We ran r²SCAN on triclinic Sn4PbZnNa2 (space group P1) and found that its formation energy is -0.14 eV/atom.

We ran r²SCAN on rhombohedral WY6O12 (space group R-3) and found that its formation energy is -3.63 eV/atom. Experimentally, WY6O12 (R-3) has a formation enthalpy of -6694 kJ/mol.